{"compound": "Si(110) covered by a monolayer of hydrogen (one atom bound to each uppermost Si)", "system": "reaction SiH3Me → SiH2Me* + H* (opening one of the surface's Si-Si bonds; SiH3Me = methylsilane), 1.25 nm² cell", "method": "ωB97M-V//r2SCAN+rVV10", "remark": "r2SCAN+rVV10 missed its lab check on barriers", "activation energy E_a referenced to the adsorbed state [eV]": 2.94, "apparent barrier (transition state vs. separated reactants) [eV]": 2.69}
{"compound": "a-SiO₂ surface, OH coverage 4.1 nm⁻²", "system": "reaction O-SiH(NMe2)2* + H2O → O-SiH(NMe2)(OH)* + HNMe2 (co-reactant's ligand exchange; following O-H* + SiH(NMe2)3 → O-SiH(NMe2)2* + HNMe2; the grafted Si is bonded to one O of the surface), 1.45 nm² cell", "method": "ωB97M-V//r2SCAN+rVV10 with a CCSD(T) cluster correction", "remark": "r2SCAN+rVV10 missed its lab check on barriers; a higher saddle may lie on the way; one patch of a glass that a learned potential made", "E_a (relative to the adsorbed state) [eV]": 0.51, "apparent activation energy (TS relative to the separated reactants) [eV]": 0.04, "maximum uphill energy along the full pathway through desorption, from any state to any later one [eV]": 0.51}